| crystal | case | functional | remark | apparent activation barrier, referenced to the gas-phase reactant [eV] |
|---|---|---|---|---|
| reaction Ru(CH2CHCH2)2(cod)* → Ru(CH2CHCH2)(cod)* + CH2CHCH2* on Ru(0001) precovered with 7.5 CO per nm² | 1.59 nm² cell, cod: 1,5-cyclooctadiene | r²SCAN+rVV10//rev-vdW-DF2 | the same calculation in rev-vdW-DF2 missed its lab check on clean surfaces' barriers; the barrier may be too high, as the path starts above the reactants' lowest state; the saddle has no imaginary mode on a rigid slab; a lower path may have been missed; any barrier to entering the layer is left out; the saddle is mainly another motion than the bond's breaking | -1.36 |